Formula & Space group & System & Method & Remark & Result \\
\hline
rhombohedral LaPdCuGa & R3m, No. 160 & (11-20) face, 8.7 Å film & r2SCAN meta-GGA & - & average nearest-neighbor distance ⟨dNN⟩ 2.639 Å; extent of the slab's atomic coordinates along the surface normal 6.381 Å; shortest nearest-neighbor distance 2.499 Å \\
orthorhombic Sr4Ga3Ge & Pmm2, No. 25 & neutral gallium vacancy defect (Vac_Ga) (site 2 of 3), 32-atom cell, from the pure elements & GGA-PBEsol & - & formation energy E_f 1.31 eV \\
trigonal ZrTi2N3 & P-3m1, No. 164 & neutral zirconium vacancy defect (Vac_Zr), 48-atom cell, from the pure elements & r2SCAN+rVV10 & - & formation energy E_f 2.73 eV \\
TaSn2S4Se2 & Cm & sheet, 1 layer & rVV10 & - & cleavage energy Ecl 0.35 J m-2 \\
triclinic Pd13Si2 & P-1, No. 2 & (1 0 0) face, 9.7 Å film & WC & doubtful: it includes the strain energy of another functional's geometry & γ_surf 1.95 J m-2 \\
tetragonal LaHf2Ir2 & I4/mmm, No. 139 & - & mTASK & - & average DOS within approximately ±0.2 eV of the Fermi level 0.799 states/eV per atom \\
triclinic ordered IrI0.5Br2.5 & P1, No. 1 & - & r2SCAN+rVV10 & - & crystal density 6.886 g/cm3; average nearest-neighbor distance ⟨dNN⟩ 2.510 Å; unit-cell parameter a 6.385 Å; lattice constant b 6.456 Å; unit-cell parameter c 6.458 Å; I–neighbour distance averaged over the 2 closest atoms 2.619 Å \\
trigonal MgHgZn2Te4 & P3m1, No. 156 & neutral tellurium vacancy defect (Vac_Te) (next to 3 Hg and 1 Zn), 32-atom cell, from the pure elements & DFT-LDA & doubtful: it includes the strain energy of another functional's geometry & formation energy E_f 2.48 eV \\
GaSF & P3m1 & - & r2SCAN+D3(BJ) & - & theoretical band gap 3.83 eV \\
monoclinic MgVI4 & P2/m, No. 10 & freestanding sheet, 1 layer & HSE06+D3 & - & cleavage energy Ecl 0.14 J m-2 \\
MnPdAl2 & P4/mmm & neutral Mn-on-Pd antisite, 32-atom cell, from the pure elements & r2SCAN meta-GGA & - & formation energy E_f 1.47 eV \\
rhombohedral ordered Ga0.375Al0.625P & R3m, No. 160 & lead dopant on a gallium site (Pb_Ga) (site 1 of 3), 1 in 9 & HSE06 hybrid DFT & doubtful & net μ_spin per cell 1 μB \\